Simulation summary

Formula, Space group, System, Theory, Lowest zone-centre optic mode frequency (negative when imaginary) [cm^-1]
Ag2O3, Fdd2, -3% biaxial strain in the (100) plane, r2SCAN meta-GGA, 108.5